Computed values

compound	symmetry	case	theory	electron work function [eV]
tetragonal TiMoCu(100)	P4/nmm	7.8 Å thick film	OFR2	3.6
Mn3Co	-	(0001)-cut slab, ca. 8 Å thick, outermost cobalt exchanged for ruthenium	r2SCAN	5.1
rhombohedral Ti2CAs(11-20)	R-3m	6.3 Å thick film	BEEF-vdW	4.4
orthorhombic CoGa2(001)	Cmcm	12.1 Å thick film	PBEsol	4.3
Cr2AlC	R-3m	(11-20) surface, 5.6 Å film	PBEsol	4.1
tetragonal Hf2Au3(100)	P4/nmm	7.0 Å thick film	rev-vdW-DF2	4.3
tetragonal MgTaGe(100)	P4/nmm	11.9 Å thick film	vdW-DF3-opt2	4.4
NbSn2S6	-	Al_Sn in a sheet, 1/8 substitution	HSE06	6.1
trigonal Pt2PdSn6(10-10)	P-3m1	3.9 Å thick film	r2SCAN	4.6
VNi	P4/mmm	(110) surface, 7.0 Å film	PBEsol	4.5
tetragonal Co4Pt5Cu(101)	P4/mmm	10.6 Å thick film	HSE06	4.7
rhombohedral La2PtPd(11-20)	R-3m	6.3 Å thick film	rMS-RPBEl	2.8
tetragonal YZr4N4(001)	I4/m	4.5 Å thick film	mBEEF	2.4
Fe2CuAl3	-	(110) film, about 8 Å thick	PBEsol	4.8
orthorhombic ZrNbSb(100)	Pnma	3.7 Å thick film	r2SCAN	3.6
cubic MgHfPtPd(110)	F-43m	4.6 Å thick film	r²SCAN+SOC	4.0